DFT results

LDA predicts that Cl at the Te position ($\mathrm{Cl_{Te}}$) (site 2 of 2) in rhombohedral In$_{4}$Te$_{2}$SeS [#160] (1 out of 8) (remark: doubtful: it includes the strain energy of another functional's geometry) has a substitution energy of -0.38 eV.
GAM predicts that S at the P position ($\mathrm{S_{P}}$) (site 2 of 2) in monoclinic Al$_{2}$Ga$_{3}$P$_{3}$Sb$_{2}$ [#8] (1 out of 9) (remark: doubtful: it includes the strain energy of another functional's geometry) has a substitution energy of 0.46 eV.
PBEsol predicts that Au at the Ag position ($\mathrm{Au_{Ag}}$) in tetragonal Ag$_{2}$ScSr [#123] (1 out of 16) has a substitution energy of -1.06 eV.
r2SCAN gives Ag at the Ti position ($\mathrm{Ag_{Ti}}$) in trigonal Nb$_{3}$TiC$_{2}$As$_{2}$ [#156] (1 out of 4) a substitution energy of 5.22 eV.
r2SCAN gives Zr at the Al position ($\mathrm{Zr_{Al}}$) (site 1 of 2) in D022 Al$_{3}$V (1 out of 27) a substitution energy of 0.72 eV.
PBEsol predicts that Hg at the Ga position ($\mathrm{Hg_{Ga}}$) in monoclinic ordered In$_{0.6}$Ga$_{0.4}$Te [#12] (1 out of 6) has a substitution energy of 0.11 eV.
PBEsol predicts that Te at the S position ($\mathrm{Te_{S}}$) in monoclinic Cu$_{2}$MgSiSSe$_{3}$ [#8] (1 out of 4) has a substitution energy of 1.22 eV.
r2SCAN gives Zn at the In position ($\mathrm{Zn_{In}}$) in orthorhombic InSc$_{2}$N$_{3}$ [#47] (1 out of 4) a substitution energy of 1.12 eV.
BEEF-vdW predicts that vanadium at the Ti position in A15 PdTi$_{3}$ (1 out of 24) (remark: doubtful: it includes the strain energy of another functional's geometry) has a substitution energy of 0.21 eV.
r²SCAN+rVV10 predicts that Re at the Hf position ($\mathrm{Re_{Hf}}$) in tetragonal HfO$_{2}$ [#137] (1 out of 16) has a substitution energy of 8.55 eV.
PET-OMAD-S (machine-learned potential) gives Ge substituting for Si in LiNi2Si [Fm-3m] (1 in 8) a substitution energy of 0.60 eV.
MACE-MPA-0 (machine-learned potential) gives Ba at the Ti position ($\mathrm{Ba_{Ti}}$) in cubic SnTi$_{3}$ [#221] (1 out of 24) a substitution energy of 3.17 eV.